HCOO/W(110)
functional: r2SCAN+rVV10//rev-vdW-DF2
remark: the same calculation in rev-vdW-DF2 missed its lab check
formation energy (against H2O(g), CH4(g) and H2(g)): -0.21 eV

the gas-phase reaction GeF2Cl2 → GeF2Cl + Cl
functional: r2SCAN-D4//PBE0-D3(BJ)
bond dissociation enthalpy at 298 K: 376.6 kJ/mol